First-principles data

r2SCAN+D3(BJ) predicts that an ultrathin sheet of Hf3S5Te (#157) (1 layer thick) has a ΔEf of -1.66 eV atom⁻¹.
r2SCAN+D3(BJ)+SOC gives Zr4RhGa (#97) (remark: doubtful: it includes the strain energy of another functional's geometry) a ΔEf of -0.57 eV atom⁻¹.
r2SCAN+SOC gives Sc3AgIn2 (#123) a ΔEf of -0.47 eV atom⁻¹.
PBEsol gives Zr5MnSb2 (#140) a ΔEf of -0.57 eV atom⁻¹.
HSE06 predicts that Y2ZnGa3 (#156) (remark: doubtful: it includes the strain energy of another functional's geometry) has a ΔEf of -0.69 eV atom⁻¹.
PBEsol gives Ge6TeS5 (#8) a ΔEf of -0.24 eV atom⁻¹.
HSE06 gives Sr3RuC4 (#12) (remark: doubtful: it includes the strain energy of another functional's geometry) a ΔEf of -0.03 eV atom⁻¹.
PBEsol gives Cs2PtF4Br2 (#139) a ΔEf of -1.83 eV atom⁻¹.
r2SCAN predicts that ordered Rb0.5K0.5HI2 (#97) has a ΔEf of -0.98 eV atom⁻¹.
PBEsol predicts that CoMgIn3 (#221) has a ΔEf of 0.09 eV atom⁻¹.
r2SCAN predicts that InAl4PSb4 (I-4) has a ΔEf of -0.32 eV atom⁻¹.
r2SCAN+rVV10 predicts that Ta2Si3C5 (#8) (remark: doubtful: it includes the strain energy of another functional's geometry) has a ΔEf of -0.03 eV atom⁻¹.
r2SCAN predicts that Mg2AlNb6C3 (Cm) has a ΔEf of -0.45 eV atom⁻¹.
PBEsol predicts that NbV2B6 (#166) has a ΔEf of -0.75 eV atom⁻¹.
PBEsol predicts that Sc6NiPt3Cu6 (P-6) has a ΔEf of -0.53 eV atom⁻¹.
HSE06 gives BaIrSO (#11) (remark: doubtful: it includes the strain energy of another functional's geometry) a ΔEf of -1.37 eV atom⁻¹.